First-principles data

We ran ωB97X-D3(BJ) on gaseous ZrCl3(NC4H8)⁻ (doublet, anion of: trichloro(pyrrolidino)zirconium) and found that its shortest distance from the central zirconium atom to a ligand chlorine atom is 2.448 angstrom, its longest Zr–Cl distance from the central atom to a ligand is 2.463 angstrom, its d(Zr–N) is 2.038 angstrom, its minimum bond angle θ(Cl–Zr–Cl) is 102 degrees, its maximum Cl-Zr-Cl angle is 130 degrees and its minimum Cl-Zr-N angle is 98 degrees.
When gaseous ZrCl4(py) (name: tetrachloro(pyridine)zirconium) is calculated with ωB97X-D3(BJ), the shortest distance from the central zirconium atom to a ligand chlorine atom is 2.341 angstrom, the longest Zr–Cl distance from the central atom to a ligand is 2.353 angstrom, the d(Zr–N) is 2.439 angstrom, the minimum bond angle θ(Cl–Zr–Cl) is 96 degrees, the maximum Cl-Zr-Cl angle is 119 degrees and the minimum Cl-Zr-N angle is 82 degrees.
We ran ωB97X-D3(BJ) on gaseous ZrCl3(OSiMe3)⁺ (doublet, cation of: trichloro(trimethylsiloxo)zirconium) and found that its shortest distance from the central zirconium atom to a ligand chlorine atom is 2.301 angstrom, its longest Zr–Cl distance from the central atom to a ligand is 2.320 angstrom, its d(Zr–O) is 1.970 angstrom, its minimum bond angle θ(Cl–Zr–Cl) is 112 degrees, its maximum Cl-Zr-Cl angle is 114 degrees and its minimum Cl-Zr-O angle is 101 degrees.
When gaseous [ZrCl4]2 is calculated with PBE0-D3(BJ), the shortest Zr–Cl bond distance between the central atom and a ligand is 2.314 angstrom, the longest Zr–Cl coordination distance at the Zr center is 2.680 angstrom, the intrinsic atomic orbital charge on the central Zr is 1.24 e, the net atomic charge of the central zirconium atom by Bader partitioning is 2.39 e and the d(M···M), M = central atom is 4.050 angstrom.
When gaseous ZrCl3(O2CH)⁻ (doublet, anion of: trichloro(formato)zirconium) is calculated with ωB97X-D3(BJ), the shortest distance from the central zirconium atom to a ligand chlorine atom is 2.422 angstrom, the longest Zr–Cl distance from the central atom to a ligand is 2.456 angstrom, the shortest distance from the central zirconium atom to a ligand oxygen atom is 2.275 angstrom, the longest Zr–O distance from the central atom to a ligand is 2.283 angstrom, the minimum bond angle θ(Cl–Zr–Cl) is 106 degrees and the maximum Cl-Zr-Cl angle is 114 degrees.
When gaseous ZrCl3(NHMe)⁻ (doublet, anion of: trichloro(methylamido)zirconium) is calculated with ωB97X-D3(BJ), the shortest distance from the central zirconium atom to a ligand chlorine atom is 2.449 angstrom, the longest Zr–Cl distance from the central atom to a ligand is 2.459 angstrom, the d(Zr–N) is 2.049 angstrom, the minimum bond angle θ(Cl–Zr–Cl) is 103 degrees, the maximum Cl-Zr-Cl angle is 128 degrees and the minimum Cl-Zr-N angle is 100 degrees.
We ran ωB97X-D3(BJ) on gaseous ZrCl3(OSiH3)⁺ (doublet, cation of: trichloro(siloxo)zirconium) and found that its shortest distance from the central zirconium atom to a ligand chlorine atom is 2.285 angstrom, its longest Zr–Cl distance from the central atom to a ligand is 2.426 angstrom, its d(Zr–O) is 1.842 angstrom, its minimum bond angle θ(Cl–Zr–Cl) is 67 degrees, its maximum Cl-Zr-Cl angle is 119 degrees and its minimum Cl-Zr-O angle is 114 degrees.
We ran PBE0-D3(BJ) on gaseous ZrCl4(NH3) and found that its shortest Zr–Cl bond distance between the central atom and a ligand is 2.344 angstrom, its longest Zr–Cl coordination distance at the Zr center is 2.354 angstrom, its central-atom-to-ligand Zr-N distance is 2.417 angstrom, its intrinsic atomic orbital charge on the central Zr is 1.28 e and its net atomic charge of the central zirconium atom by Bader partitioning is 2.42 e.
We ran ωB97X-D3(BJ) on gaseous ZrCl3(O2CH)⁺ (doublet, cation of: trichloro(formato)zirconium) and found that its shortest distance from the central zirconium atom to a ligand chlorine atom is 2.261 angstrom, its longest Zr–Cl distance from the central atom to a ligand is 2.426 angstrom, its distance from central Zr to ligand O is 2.112 angstrom, its minimum bond angle θ(Cl–Zr–Cl) is 65 degrees, its maximum Cl-Zr-Cl angle is 114 degrees and its minimum Cl-Zr-O angle is 97 degrees.
We ran ωB97X-D3(BJ) on gaseous ZrCl3(acac)⁻ (doublet, anion of: (acetylacetonato)trichlorozirconium) and found that its shortest distance from the central zirconium atom to a ligand chlorine atom is 2.418 angstrom, its longest Zr–Cl distance from the central atom to a ligand is 2.473 angstrom, its shortest distance from the central zirconium atom to a ligand oxygen atom is 1.980 angstrom, its longest Zr–O distance from the central atom to a ligand is 2.000 angstrom, its minimum bond angle θ(Cl–Zr–Cl) is 92 degrees and its maximum Cl-Zr-Cl angle is 119 degrees.
When gaseous ZrCl3(O2CH) is calculated with PBE0-D3(BJ), the shortest Zr–Cl bond distance between the central atom and a ligand is 2.321 angstrom, the longest Zr–Cl coordination distance at the Zr center is 2.333 angstrom, the shortest Zr–O bond distance between the central atom and a ligand is 2.172 angstrom, the longest Zr–O coordination distance at the Zr center is 2.229 angstrom, the intrinsic atomic orbital charge on the central Zr is 1.41 e and the net atomic charge of the central zirconium atom by Bader partitioning is 2.48 e.
We ran ωB97X-D3(BJ) on gaseous ZrCl4(NMe3)⁺ (doublet, in loosely held pieces, cation of: tetrachloro(trimethylamine)zirconium) and found that its shortest Zr–Cl interatomic distance is 2.289 angstrom and its d(Zr–N) is 4.166 angstrom.
When gaseous ZrCl4(NH3)⁻ (doublet, anion of: amminetetrachlorozirconium) is calculated with ωB97X-D3(BJ), the shortest distance from the central zirconium atom to a ligand chlorine atom is 2.457 angstrom, the longest Zr–Cl distance from the central atom to a ligand is 2.476 angstrom, the d(Zr–N) is 2.426 angstrom, the minimum bond angle θ(Cl–Zr–Cl) is 96 degrees, the maximum Cl-Zr-Cl angle is 135 degrees and the minimum Cl-Zr-N angle is 78 degrees.